Simulation summary

According to RPBE//r2SCAN+rVV10, the etch step (*Si)SiH(OH)2 → *SiH + Si(OH)2(g) (Si(OH)2 leaving) on Si(111) covered by 1 ML H (one per top Si atom) (1.15 nm² surface cell) (remark: not checked against measurements) has an E_rxn to the adsorbed product state of 1.15 eV.
At the ωB97M-V//r2SCAN+rVV10 with a CCSD(T) cluster correction level, the reaction OH* + triazole → C2H2N3* + H2O (triazole = 1,2,4-triazole) on amorphous SiO2 with 4.1 OH per nm² (1.45 nm² cell) (remark: not checked against measurements; one patch of a glass that a learned potential made; the slab has a lower form) shows a ΔE, separated reactants → adsorbed products of -0.24 eV, an E(separated products) − E(separated reactants) of 0.42 eV and an energy cost of desorbing the volatile by-product of 0.66 eV.
At the rev-vdW-DF2 level, SiH3* dissociation to SiH2* + H* over the hexagonal MoSi2(10-11) surface with Si termination (remark: not checked against measurements) shows a reaction energy E_rxn, non-interacting separate adsorbates of -0.45 eV.
According to RPBE//r2SCAN+rVV10, the reaction NMe2* → MeN=CH2* + H* (ligand's decomposition on a metal; following HNMe2 → NMe2* + H) on clean Ir(111) (1.02 nm² surface cell) (remark: not checked against measurements) has an energy change of the reaction of -0.21 eV and a reaction energy to the product at the most stable site found of -0.30 eV.
At the optB88-vdW//rev-vdW-DF2 level, CH3CCC(CH3)O* → CH3C(O)CCCH2* + H* on Ru/Si-terminated RuSi(110) with the CsCl structure (remark: not checked against measurements) shows a reaction energy E_rxn, non-interacting separate adsorbates of 0.54 eV.
According to optB88-vdW//rev-vdW-DF2, surface decomposition of SiClF* to SiF* + Cl* on the Si termination of Mo3Si(110) (remark: not checked against measurements) has a reaction energy E_rxn, non-interacting separate adsorbates of 0.14 eV.
According to r2SCAN+rVV10, the reaction N-H* + Hf(NMe2)4 → N-Hf(NMe2)3* + HNMe2 (Hf(NMe2)4 = tetrakis(dimethylamido)hafnium) at a full inhibitor layer of butanoic acid (bound by nPrCOOH + NH2* → C4H7O2* + NH3; 4.3 per nm²), less one molecule per cell, on NH2/NH-terminated amorphous Si3N4 (4.3 NH2/nm², 4.3 NH/nm²) (1.16 nm² supercell) (remark: not checked against measurements; its edge-sharing tetrahedra may be unusually reactive; one patch of a glass that a learned potential made; the separated products may be too high; the slab has a lower form) has an E(separated products) − E(separated reactants) of 1.02 eV.
According to optB88-vdW//rev-vdW-DF2, CH* → C* + H* on Ru(10-11) (remark: not checked against measurements) has a reaction energy E_rxn, non-interacting separate adsorbates of -0.03 eV.
According to optB88-vdW//rev-vdW-DF2, the reaction TiCp(NH)Cl2* → TiCpCl2* + NH* on N/Ti-terminated TiN(100) (remark: this method puts whole depositions too far uphill) has a reaction energy E_rxn, non-interacting separate adsorbates of 0.60 eV.
At the r2SCAN+rVV10 level, the etch step *WOF + *F → WOF2(g) (the W is an adatom, and takes F from the terrace) on W(110) with 8.0 F/nm² on the terrace (1.13 nm² surface cell) (remark: not checked against measurements; other bonds change too; the product is barely a minimum) shows an E_rxn to the adsorbed product state of 0.82 eV.
At the r2SCAN+rVV10//rev-vdW-DF2 level, the reaction Al(hfac)(CH3)* → Al(CH3)* + hfac* on Rh(111) (hfac: hexafluoroacetylacetonate) (remark: this method puts whole depositions too far uphill; the slab's lower magnetic state isn't used) shows a reaction energy E_rxn, non-interacting separate adsorbates of 1.19 eV.
At the optB88-vdW//rev-vdW-DF2 level, CH2CNCH2* → CH2N* + CH2C* on Al/Rh-terminated RhAl(110) (remark: not checked against measurements) shows a reaction energy E_rxn, non-interacting separate adsorbates of 0.01 eV.
At the optB88-vdW//rev-vdW-DF2 level, the reaction CH2CHC* → CH2* + CHC* on Co/Si-terminated CoSi(100) precovered with 9.4 SiCl per nm² (surface cell area 1.17 nm²) (remark: not checked against measurements; the layer rearranges into a higher form than its reference, and a lower one may exist) shows a reaction energy E_rxn, non-interacting separate adsorbates of -0.19 eV.
At the optB88-vdW//rev-vdW-DF2 level, the reaction Ir(Me-amd)(CO)2* → Ir(Me-amd)(CO)* + CO* on Si-terminated IrSi(011) (axes b < a < c) (Me-amd: N,N'-dimethylacetamidinate) (remark: this method puts whole depositions too far uphill) shows a reaction energy E_rxn, non-interacting separate adsorbates of -0.36 eV.
According to r2SCAN+rVV10, the reaction Ge (second layer) + Si (top layer) → Ge (top layer) + Si (second layer) (direct exchange between the top two layers; the two bonded atoms swap places directly, with no adatom or vacancy to help) on H-terminated Si(001)-(2×1) under +1.5% biaxial strain (2.44 nm² surface cell) (remark: not checked against measurements; a bare dimer is flat rather than buckled in some state; on this stretched face a flat dimer may be lower) has an energy change of the reaction of 0.12 eV.
According to RPBE//rev-vdW-DF2, CH3CHNCH3* → CH3CNCH3* + H* on Ni/Si-terminated NiSi(111) (remark: not checked against measurements) has a reaction energy E_rxn, non-interacting separate adsorbates of -0.21 eV.